Calculated properties

clean (1̄11)-oriented monoclinic HfO₂ surface, Br atom (bonded to O of the surface) of reacted Br2 (split into Br (on Hf) and Br (on O)), coverage 0.76 × 10¹⁴ cm⁻² | r2SCAN+rVV10 (remark: other products may be lower) | bond length Br-O (to the surface): 1.82 Å | height above the adsorbate-free surface's top heavy atom: 1.7 Å